| Formula | Space group | System | Functional | Remark | Result |
|---|---|---|---|---|---|
| ordered Hf<sub>0.75</sub>Ti<sub>1.25</sub>N | Amm2 | - | PET-OMat-S (machine-learned potential) | - | bulk modulus 192 GPa |
| PbGeCTe | P3m1 | two-dimensional (2D) nanosheet, 3-layer-thick film | DFT (LDA) | - | work function 3.66 eV |
| ZnAlGaSe<sub>4</sub> | I-4 | - | HSE06@PBE | - | theoretical widest gap near the Fermi level 2.881 eV; theoretical gap between filled and empty levels 2.881 eV |
| Si3Ge2Sn | Imm2 | (100) surface, 8.0 Å film, hydrogen-capped | DFT-HSE06 | - | theoretical band gap 1.56 eV |
| Hf<sub>2</sub>ZrSe<sub>6</sub> | P-3m1 | neutral Zr-on-Hf antisite defect, calculated in a cell of 36 atoms | PBE+D3(BJ) | - | theoretical gap between filled and empty levels 0.130 eV |
| NbWS2Se2 | Pmm2 | - | DFT-r2SCAN | doubtful: it includes the strain energy of another functional's geometry | formation energy -0.87 eV per atom |
| In<sub>4</sub>Te<sub>2</sub>SeS | P3m1 | neutral In-on-Se antisite defect, calculated in a cell of 32 atoms | PBE+D3(BJ) | doubtful: the moment doesn't fit the electron count, so bands are partly filled on this k-mesh | theoretical gap between filled and empty levels 0.000 eV |
| ordered TiSe<sub>1.5</sub>S<sub>0.5</sub> | - | two-dimensional (2D) nanosheet | DFT-r2SCAN | - | theoretical band gap 0.79 eV |
| YSc<sub>2</sub>N<sub>3</sub> | Immm | - | DFT-PBE | doubtful: it includes the strain energy of another functional's geometry | formation energy -1.80 eV per atom |
| CaCuP | P6<sub>3</sub>/mmc | (11-20) face, 6.0 Å thick film | optB88-vdW | - | ionization potential 4.03 eV |
| MgNi<sub>4</sub>S<sub>8</sub> | R-3m | - | DFT-r2SCAN | doubtful | density of states within about 0.4 eV of the Fermi level 0.484 states/eV per atom |
| MgZnO2 | C2/m | (100) surface, 12.9 Å film | DFT-PBE | - | electron affinity 3.04 eV |
| Ga<sub>2</sub>AlInO<sub>6</sub> | R3 | neutral In-on-Ga antisite defect (site 1 of 2), 40-atom simulation cell, with respect to the elemental phases | DFT-PBE | doubtful: it includes the strain energy of another functional's geometry | formation energy 1.76 eV |
| Ga2S2Te | I41md | Pb substituting for Ga, 1 in 12 | DFT (LDA) | - | net spin moment of the cell 0.996 μB; largest spin moment on one atom 0.413 μB |
| Zr<sub>4</sub>PtZn | C2/m | (100) face, 16.3 Å thick film | DFT-PBEsol | - | mean distance to the nearest neighbour 2.837 Å; distance between the film's outermost nuclei 14.14 Å; shortest distance between two atoms 2.759 Å |
| Ti4SSe7 | Pm | As substituting for Se (site 7 of 7), 1 in 28 | DFT-r2SCAN | doubtful: it includes the strain energy of another functional's geometry | substitution energy 1.14 eV |